DFT results

Calculations on the anatase polymorph of TiO2 doped substitutionally with 2 In (for Ti) and interstitially with 2 H per 8 formula units (lowest-energy configuration found, zero stress, space group P1, axes of the ideal anatase cell with a ≤ b) with LDA (remark: the same calculation in r2SCAN+rVV10 missed its lab check) yield a soft-mode share of the ionic permittivity along c of 0.21. With LDA, we obtain for (Bi + F)-doped rutile TiO2 (8-f.u. cell, 1 Ti replaced with Bi, 1 O replaced with F) (lowest-energy configuration found, relaxed to zero stress, space group Cm, parent rutile axes with a ≤ b) (remark: the same calculation in r2SCAN+rVV10 missed its lab check; undoped rutile TiO2 comes out much too soft) a soft-mode share of the ionic permittivity along c of 0.42.